{"compound": "clean β-Ga2O3(010) surface", "system": "O atom (bonded to Mo, and to Ga of the surface) of intact adsorbed MoO2Cl2, surface concentration Γ = 0.73 nm⁻²", "method": "r²SCAN ΔSCF on r²SCAN+rVV10 geometries", "remark": "its lab check passed, but had no case like this; the surface is metastable, as it has a lower form; at best metastable, as a reacted form is lower", "initial-state term of ΔEB(O 1s) relative to the substrate line [eV]": 1.14}
{"compound": "amorphous In-Ga-O with In:Ga = 1:5", "system": "O atom (bonded to 3 Ga; 3.38 Å from the defect) at interstitial H (charge -1; as a hydroxyl; nearest metals Ga at 2.3 Å, Ga at 2.5 Å, Ga at 2.6 Å, Ga at 2.7 Å and Ga at 2.7 Å)", "method": "r2SCAN meta-GGA", "remark": "such values missed their lab check; a learned potential made the glass; metals trap two of the electrons, and in HSE06 such forms are almost never as stable as charge +1; includes a lasting rearrangement of the glass", "nuclear quadrupole coupling constant C_Q of ¹⁷O [MHz]": 5.96, "quadrupolar asymmetry parameter ηQ": 0.09}